When the reaction Mo(cht)(CO)2* + H2 → Mo(cht)(CO)2(H2) (which leaves the surface) on amorphous Al2O3 with 7.2 OH per nm², carrying the product of Mo(cht)(CO)3 → Mo(cht)(CO)2* + CO (lateral cell area: 1.11 nm²) is calculated with r2SCAN+rVV10 (remark: one patch of a glass that a learned potential made; the slab has a lower form), the Mo-H distance at the transition state (a bond that the reaction forms) is 2.34 Å, the Mo-O distance at the transition state (a bond that the reaction breaks) is 2.72 Å, the lower bound on the transition state's imaginary frequency is 169 cm-1 and the zero-point correction to the transition-state energy (relative to the separated reactants) is 0.09 eV.

When the reaction O-MoCl4* + SiH4 → O-MoHCl3* + SiH3Cl (ligand swap with a co-reactant; following O-H* + MoCl5 → O-MoCl4* + HCl; the grafted Mo is bonded to one O of the surface) on α-cristobalite SiO2(101) with 4.9 Q3 silanols (single Si-OH) per nm² (1.63 nm² slab cell) is calculated with r2SCAN+rVV10, the Mo-H distance at the transition state (a bond that the reaction forms) is 1.80 Å, the Si-Cl distance at the transition state (a bond that the reaction forms) is 2.46 Å, the H-Si distance at the transition state (a bond that the reaction breaks) is 1.63 Å, the Mo-Cl distance at the transition state (a bond that the reaction breaks) is 2.51 Å and the lower bound on the transition state's imaginary frequency is 145 cm-1.

We ran r2SCAN+rVV10 on the reaction Mo(CO)5* + H2 → Mo(CO)5(H2) (which leaves the surface) on TiN(111), with a full layer of O in the places of the next N, and H on one O in three, carrying the product of Mo(CO)6 → Mo(CO)5* + CO (0.93 nm² cell) (remark: the precursor's own reaction is doubtful) and found that its Mo-H distance at the transition state (a bond that the reaction forms) is 2.75 Å, its Mo-O distance at the transition state (a bond that the reaction breaks) is 3.54 Å, its lower bound on the transition state's imaginary frequency is 186 cm-1 and its zero-point correction to the transition-state energy (relative to the separated reactants) is 0.09 eV.

When the reaction Mo(CO)5* + H2 → Mo(CO)4(H2)* + CO on Si(100)-(2×1), with one H on each dimer atom, carrying the product of Mo(CO)6 → Mo(CO)5* + CO (lateral cell area: 1.18 nm²) is calculated with r2SCAN+rVV10, the Mo-H distance at the transition state (a bond that the reaction forms) is 2.62 Å, the Mo-C distance at the transition state (a bond that the reaction breaks) is 3.02 Å, the lower bound on the transition state's imaginary frequency is 222 cm-1 and the zero-point correction to the transition-state energy (relative to the separated reactants) is 0.04 eV.